Computed values

compound & symmetry & case & functional & electronic DOS in a window of about ±0.4 eV centered on the Fermi energy [states/eV per atom] \\
\hline
Nb$_2$TiMoC$_4$ & No. 119 & neutral Nb-on-Ti antisite (NbTi), 32 atoms per supercell & r²SCAN & 0.389 \\